We ran revTPSS on trigonal Cd5HgTe6 [P31m, No. 157] (remark: doubtful: it includes the strain energy of another functional's geometry) and found that its ΔE_mix vs. P63mc HgTe and P63mc CdTe is 2.080 meV per atom.
When orthorhombic Cd2HgTe3 [Cmc21, No. 36] is calculated with r2SCAN, the ΔE_mix vs. P63mc HgTe and P63mc CdTe is 3.850 meV per atom.